Formula; Space group; System; Method; Remark; Result
H2SO4-assisted hydrolysis of the Si–N bond in the silicon nitride cluster model SiF3-NHSiH3 in aqueous solution; -; 3 further explicit waters, etchant at 1 mol/L, its parts already together, associative path; ωB97M-V/SMD//B3LYP-D4; "this method missed its lab check; the change with temperature is unreliable; rough, as its top isn't a saddle; ωB97M-V's Si-N barriers are far below those from measured etch rates"; "activation free energy at 80 °C (largest rise from the reactants or any earlier minimum, on or off the pathway) 50.7 kJ mol⁻¹; activation free energy at 160 °C (largest rise from the reactants or any earlier minimum, on or off the pathway) 67.1 kJ mol⁻¹"
CH2 adsorbed on Mo(110) with a precoverage of 4.5 N(CH3)2 nm⁻²; -; 1.12 nm² cell; optB88-vdW//rev-vdW-DF2; "the same calculation in rev-vdW-DF2 missed its lab check on clean surfaces; the layer rearranges into a higher form than its reference, and a lower one may exist"; "formation energy ΔEf with respect to gaseous CH4 and H2 0.53 eV; change in adsorbate binding energy from the clean surface (positive = weakened, negative = strengthened) 0.23 eV"
β-Si3N4(0001) with 6.0 NH2 and 6.0 NH per nm²; -; band of the antisymmetric Si-N stretch of NH bonded to two Si (one mode per cell) at the reacting site after the step N-H* + SiCl4 → N-SiCl3* + HCl, 1.5 nm² cell; r²SCAN+rVV10; the product may have lower forms; "⟨d⟩ of the stretching bonds 1.681 angstrom; Cartesian harmonic force constant k coupling the two atoms along their bond 24.4 eV/Å²"
α-quartz GeO2; P3121; F on O's site next to a vacancy of Ge, charge -3; r2SCAN meta-GGA; "such values missed their lab check; an unsure alignment"; "oxygen 1s initial-state core-level shift (CLS) in binding energy with respect to the pristine crystal, for the one atom with the highest value among 3 inequivalent types 4.8 Å from the center of the defect -1.08 eV; initial-state O 1s core-level binding energy shift relative to the pristine crystal for an atom 5.0 Å from the defect center -1.96 eV; initial-state O 1s core-level binding energy shift relative to the pristine crystal for an atom 6.1 Å from the defect center -2.20 eV"
the reaction 19/16 Mo5Si3(s) + MoCl5(g) → 37/16 Mo3Si(s) + 5/4 SiCl4(g); -; -; r²SCAN+rVV10//rev-vdW-DF2; this method missed its lab check, putting depositions too far uphill; "reaction energy (electronic) -2.40 eV; reaction free energy at 200 °C with each gas at 1 bar -2.40 eV; reaction free energy at 300 °C with each gas at 1 bar -2.39 eV; reaction free energy at 400 °C with each gas at 1 bar -2.39 eV"
Be-substituted polar orthorhombic ZrO2 with Be on 3.12% of cation sites and 1.56% of the O sites vacant to compensate it; -; (111) film at +2% biaxial strain, one quasi-random Zr31BeO63 cell, lowest unconstrained path found for polarization reversal in 32 formula units; r²SCAN+rVV10; not checked against measurements; ferroelectric switching barrier 16.0 meV per formula unit
gaseous Zr(OMe)4(PH3); -; name: tetramethoxo(phosphine)zirconium; binary-encounter-Bethe (BEB) theory on G0W0 levels//ωB97X-D3(BJ); not checked against measurements; "maximum total ionisation cross section by electron impact 30.0 Å²; incident electron energy at maximum ionization cross section 77 eV"
periclase (magnesium oxide); -; Zr_Mg, charge 0, spin 1, about D4h symmetry, nucleus: Zr with 6 O at 2.21 to 2.28 Å, part of the defect and with the most spin; DD-PBE0 on HSE06 geometries; "hardly checked against measurements for such a metal; the orbital term is left out, and may be large; the isotropic part lacks core polarization"; axial hyperfine parameter b of ⁹¹Zr (defined by A∥ = a + 2b) -10.3 MHz
a free-standing (-111) film of 6 cation layers cut from monoclinic (P21/c) ZrO2; -; bare, doped with 1 Be for Zr and 1 O vacancy per 44 Å² cell, dopants in the second cation layer; PBEsol on r²SCAN+rVV10 geometries; "not checked against measurements; includes a lasting rearrangement of the host; includes a move of the O vacancy to the surface"; "Be incorporation energy per Be (wurtzite BeO in, monoclinic ZrO2 out) 2.280 eV per Be; change in E_vac(dopant side) − E_vac(far side) due to doping -0.23 eV"
reaction SiH3N(CH3)2* → N(CH3)2* + SiH3* on Si-terminated IrSi(011) (axes b < a < c) precovered with 2.5 CH2CHCH2 per nm²; -; 1.57 nm² cell; optB88-vdW//rev-vdW-DF2; "the same calculation in rev-vdW-DF2 missed its lab check on clean surfaces' barriers; the layer rearranges into a higher form than its reference, and a lower one may exist; the path may rise further; any barrier to entering the layer is left out; only an estimate, as no saddle converged"; transition-state energy referenced to the vapor-phase reactant -0.20 eV
hydroxylated (001) face of anatase-phase TiO2 bearing 4.7 terminal OH groups per square nanometer; -; "Cl atom (in Cl3Ti; bonded to Ti, and to Ti of the surface) of the adsorbed product of the step O-H* + TiCl4 → O-TiCl3* + HCl, coverage 0.78 per nm²"; r²SCAN ΔSCF on r²SCAN+rVV10 geometries; "not checked against measurements; the real surface's full reconstruction is left out; the product may have lower forms"; "Cl 2p3/2 core-level shift (CLS) from the line of Cl bound to Ti in gas-phase TiCl4 -2.05 eV; initial-state term of ΔEB(Cl 2p3/2) relative to Cl attached to Ti in TiCl4 gas -0.73 eV"
zincblende aluminum arsenide; -; V_As, net spin 1 μB at charge 0 and 0 μB at charge -1; HSE06 hybrid DFT; "one charge is never the lowest (negative U); from an extrapolated curve; such barriers missed their lab check, and real ones can be far lower"; classical barrier for hole capture at charge state -1 (configuration-coordinate diagram) 0.81 eV
nickel monoaluminide; Pm-3m, no. 221; Si–O complex, with Si substituting for Al and O sitting off-center in the Ni vacancy,, CsCl type structure, 108-site supercell, 2.63 Å apart, on lattice sites 2.48 Å apart, sharing 1 host neighbour, O beside 3 Al and 1 Ni; PBEsol on rescaled r²SCAN geometries; "not checked against measurements; may include binding to the vacancy beside O"; E_bind (> 0 attractive, < 0 repulsive) -0.291 eV
amorphous In-Ga-Zn oxide (In:Ga:Zn = 2:1:3); -; "In atom (bonded to 5 O; 3.99 Å from the defect) at an O vacancy (charge +2; the missing O was bonded to 2 In and 2 Zn; nearest metals Zn at 1.8 Å, In at 2.6 Å, Zn at 2.6 Å, In at 2.7 Å and In at 3.4 Å)"; LAK on r²SCAN geometries; "such values missed their lab check, which had only other elements; a learned potential made the glass; includes a lasting rearrangement of the glass"; C_Q (e²qQ/h) of ¹¹⁵In 181 MHz
gas-phase dissociation SiCl2(NMe2)2 → SiCl(NMe2)2 + Cl; -; -; CCSD(T)//ωB97X-D3(BJ); not checked against measurements; 0 K bond dissociation energy 4.93 eV
bare a-Al2O3; -; Zr atom (bonded to 4 Cl, and to 2 O of the surface) of intact adsorbed ZrCl4, coverage 0.90 per nm²; PBEsol ΔSCF on r²SCAN+rVV10 geometries; "its lab check passed, but had no case like this; one small patch, and a learned potential made the glass; its calibration, in a metal, may not carry over; at best metastable, as a reacted form is lower; less sure for a transition metal in a compound"; EB(Zr 3d5/2) (adsorbate-free surface E_vac = 0, calibrated to one experimental line) 187.96 eV
amorphous Ga-Zn oxide (Ga:Zn = 2:1); -; "O atom (bonded to 3 Ga; 3.69 Å from the defect) at interstitial H (charge +1; as a hydroxyl; nearest metals Zn at 2.3 Å, Ga at 2.4 Å, Zn at 2.8 Å, Ga at 3.0 Å and Ga at 3.1 Å)"; r2SCAN meta-GGA; "such values missed their lab check; a learned potential made the glass"; "NQCC C_Q for ¹⁷O 5.91 MHz; EFG tensor asymmetry 0.38"
amorphous 2:3:1 indium-gallium-zinc oxide; -; "Ga atom (bonded to 5 O; 3.98 Å from the defect) at interstitial H (charge -1; as H on metal; nearest metals Ga at 1.7 Å, Zn at 1.8 Å, Ga at 2.7 Å, Ga at 3.1 Å and In at 3.2 Å)"; r2SCAN meta-GGA; "such values missed their lab check; a learned potential made the glass; usually not the lowest form at this charge; the sign means little, as η is near 1"; "C_Q (e²qQ/h) of ⁷¹Ga 6.8 MHz; EFG tensor asymmetry 0.91"
α-quartz SiO2(10-10) surface with 7.6 vicinal silanols/nm²; -; "band of the Si-O stretch of OH bonded to Si (mixed with the motion of the slab's own bonds; the highest in wavenumber of 3 such; one mode per cell) at the reacting site after the step O-H* + HfCl4 → O-HfCl3* + HCl, 1.3 nm² cell"; DFT (PBEsol); the product may have lower forms; ⟨d⟩ of the stretching bonds 1.609 angstrom
tantalum; P42/mnm, no. 136; Rh interstitial migration; r2SCAN meta-GGA; this method missed its lab check; highest transition-state energy, with the substitutional dopant as the zero of energy 4.45 eV
initially bare 4H-SiC(11-20) slab + 1.9 F nm⁻²; -; reaction F(g) → F(surface), 1.07 nm² cell; rev-vdW-DF2//r²SCAN+rVV10; r2SCAN+rVV10 missed its lab check on metals; average reaction energy from zero to this coverage -5.58 eV
otherwise hydrogen-covered silicon (110) face; -; "band of the Si-H stretch of SiH3 bonded to Si (the higher in wavenumber of 2 such; one mode per cell) at the reacting site after the step SiH3CH3(g) → SiH3* + CH3* (at two bonded surface atoms (bare Si and bare Si)), 1.3 nm² cell"; DFT (PBEsol); "not checked against measurements; the product may have lower forms"; absolute IR intensity A per cell (E-field perpendicular to the surface) 0.3 km/mol
step Ru(acac)2(CO)2* → Ru(acac)(CO)2* + acac* on an Ru(0001) slab carrying 7.5 preadsorbed O per nm²; -; 1.59 nm² cell, acac: acetylacetonate; optB88-vdW//rev-vdW-DF2; "the same calculation in rev-vdW-DF2 missed its lab check on clean surfaces' barriers; only an estimate, as no saddle converged; the clean surface's value is doubtful"; difference in gas-referenced transition-state energy between the covered and clean surfaces (covered − clean) 0.96 eV
gaseous Ni(OH)(iPr-amd); -; name: (N,N'-diisopropylacetamidinato)(hydroxo)nickel; ωB97X-D3(BJ); -; "Ni Hirshfeld charge 0.38 e; Hirshfeld charge on the OH ligand -0.29 e; Hirshfeld q of the N,N'-iPr2-acetamidinate ligand -0.09 e; Ni Hirshfeld spin population 1.64; Hirshfeld spin population on the hydroxo ligand 0.17; Hirshfeld spin population on the N,N'-diisopropylacetamidinato ligand 0.19"
zinc-blende BP; -; Cu on B's site, charge -2, no free-carrier scattering, 1e20 defects/cm³, 300 K, relaxation-time approximation; PBEsol (partly with r²SCAN force constants) + T-matrix and Boltzmann transport; "the same calculation in r2SCAN missed its lab check on dopants that give free carriers; from a small supercell, whose images affect the defect strongly"; "frequency below which phonons contribute 50% of κL 3.0 THz; phonon mean free path at 50% cumulative thermal conductivity 400 nm"
Ce-doped o-ZrO2 (Pca2₁) at 12.5% of the cation sites, with the dopants layered in successive adjacent cation planes perpendicular to a; -; stress-free, Zr28Ce4O64 cell, single domain, axis 1 the long one and 3 along the polarization as counted from fluorite; r2SCAN meta-GGA; not checked against measurements; "d33 piezoelectric coefficient -3.1 pm/V; d31 piezoelectric coefficient -3.4 pm/V; d32 piezoelectric coefficient -3.4 pm/V; d15 piezoelectric coefficient -3.3 pm/V; d24 piezoelectric coefficient 8.9 pm/V; effective piezoelectric coefficient d33,f of a clamped film along c -5.22 pm/V"
bare Pt(111); -; "surface Pt atom (bonded to H and 9 Pt; level with the adsorbate-free surface's top heavy atom; one of 3 alike) beside the adsorbed product of the step SiH4 → SiH3* + H*, coverage 0.94 per nm²"; r²SCAN on r²SCAN+rVV10 geometries; "the program warned about the relaxation's electronic state; the product may have lower forms"; "ground-state q_Bader(Pt) -0.02 e; Bader atomic charge q(Pt) in the core-hole final state, hole charge counted 0.04 e"
surface reaction WOCl4_ad → WCl4_ad + O_ad on Si-terminated WSi2(112) (tetragonal phase) in the presence of 6.4 coadsorbed Cl per nm²; -; 1.24 nm² cell; optB88-vdW//rev-vdW-DF2; "the same calculation in rev-vdW-DF2 missed its lab check on clean surfaces' barriers; the layer has a lower arrangement that the search missed; the saddle has no imaginary mode on a rigid slab; the surface itself rearranges; the layer rearranges into a higher form than its reference, and a lower one may exist; may include a further rebuilding of the surface; DFT didn't follow the whole path; the saddle is mainly another motion than the bond's breaking"; transition-state energy referenced to the vapor-phase reactant 0.86 eV
an NbOI2-type monolayer of HfOBr2; -; relaxed from a polar start; DFT (PBEsol); "not checked against measurements; it has no polar well"; "M–O chain-axis lattice parameter 3.938 angstrom; lattice parameter along the halide-bridged direction 7.642 angstrom; separation of the two outermost atomic planes 3.76 angstrom; metal pairing distortion, long minus short metal–metal distance across the halide bridges 0.000 angstrom"
α-AlF3(01-12) with one added AlF3 unit; -; reaction Al(OH)2* + F* + H2O(g) → Al(OH)3* + HF(g) at the added Al atom (originally bonded to 5 F), 1.92 nm² cell; HSE06-D3(BJ)//r²SCAN+rVV10; "not checked against measurements; a state is an ion pair, not a neutral adsorbed molecule"; energy of reaction for ligand uptake 0.07 eV
Ti_Zr defect 1.1 Å beneath the Si-terminated (021) surface of ZrSi2; -; axes c < a < b; rev-vdW-DF2; this method missed its lab check on pure metals; "substitution energy of Ti for Zr relative to bulk Ti and bulk Zr 0.52 eV; E_segr from a like site at 4.6 Å depth to this site (negative if exothermic) -0.04 eV"
beta-Ga2O3; C2/m; Fe on Ga's site next to Zn on Ga's site, charge 0, spin 2, on the Ga site with 4 O at a mean 1.84 Å and the Ga site with 6 O at a mean 2.00 Å, about C1 symmetry, nucleus: Zn with 4 O at 1.90 to 2.03 Å, part of the defect, 3.37 Å from the atom with the most spin; PBEsol on HSE06 geometries; -; "quadrupole coupling constant of ⁶⁷Zn 22.8 MHz; spin density integrated over the atom's Voronoi cell 0.016 electrons"